DFT results

Task: estimate the PET-MAD-S 1.6 (machine-learned potential) result for Pb3CdSe4 in C2/m (+1.5% biaxial strain in the (100) plane).
Answer: volume per atom 28.2 Å³/atom